DFT results

| Compound | Case | Method | Remark | Result |
|---|---|---|---|---|
| near-interface interstitial H atom in the pseudomorphic In$_{0.5}$Ga$_{0.5}$As-on-InP(001) stack | 7.0 Å into the InP from interface 1, bonded to 1 P at charge +1, bonded to 1 In at charge -1 | hybrid DFT (HSE06) | one site in one model; one charge is only metastable; its depth differs with its charge; this method missed its lab check | thermodynamic charge transition level ε(+1/-1) referenced to the InP valence band maximum 1.30 eV; CTL (+1/-1) depth below the InP CBM 0.02 eV; thermodynamic charge transition level ε(0/-1) referenced to the In$_{0.5}$Ga$_{0.5}$As valence band maximum 0.52 eV; CTL (0/-1) depth below the In$_{0.5}$Ga$_{0.5}$As CBM -0.01 eV; thermodynamic charge transition level ε(0/-1) referenced to the InP valence band maximum 0.99 eV; CTL (0/-1) depth below the InP CBM 0.34 eV |
| V_P-H complex near the interface of Al$_{2}$O$_{3}$ on In-terminated InP(001) | 2.0 Å into the InP from interface 1, the upper cation-terminated (001) face of InP against Al2O3 | HISS | one site in one model; one charge is only metastable; includes a wider rearrangement of the stack; its depth differs with its charge; the same calculation in HSE06 missed its lab check | thermodynamic charge transition level ε(0/-1) referenced to the InP valence band maximum 1.71 eV; thermodynamic charge transition level ε(-1/-2) referenced to the InP valence band maximum 1.93 eV |